Computed values

With RPBE+D4, we obtain for diffusion of the interstitial C along the coincidence interface of Al-terminated θ-CuAl2(001) with two sheets of graphene (cell matching 3:20, misorientation 15°, strain on graphene 3.5%/-0.4%) (remark: the same calculation in r2SCAN missed its lab check; an idealized interface; its electronic state is unsure; its dispersion energy is unsure) a segregation energy relative to the same defect in bulk CuAl2 (negative = favourable) of 0.03 eV.
Calculations on diffusion of the pair of substitutional Sn and a vacancy on Cu sites along the (112)[1-10] symmetric tilt grain boundary in θ-CuAl2 with DFT-r2SCAN (remark: not checked against measurements; the defect's lowest form includes an antisite, and might come apart) yield a segregation energy relative to the same defect in bulk CuAl2 (negative = favourable) of -0.74 eV.